When Li5TaO5 (C2/m) is calculated with CAM-B3LYP, the calculated minimum direct energy gap is 8.769 eV. When Cs₂PbZnF₆ (cesium lead zinc fluoride) (No. 225) (using the Rb₂PbZnF₆ cell parameters) is calculated with DFT-LDA, the calculated minimum direct energy gap is 4.757 eV. When MgCdZnS₃ (magnesium cadmium zinc sulfide) (No. 160) is calculated with mBEEF, the calculated minimum direct energy gap is 2.607 eV. We ran HSE12s on wolframite InTaO₄ ((001) plane strained biaxially by +0.5%) and found that its calculated minimum direct energy gap is 5.933 eV, its strain energy is 0.599 meV atom⁻¹ and its direction-averaged in-plane stress σ_ip (positive for tension) is 1.593 GPa.